Task: estimate the rev-vdW-DF2 result for acetone adsorbed on bare Mo(110) (coverage 0.89 per nm², intact).
Answer: shortest interfacial C-Mo bond, adsorbate C to substrate Mo 2.19 Å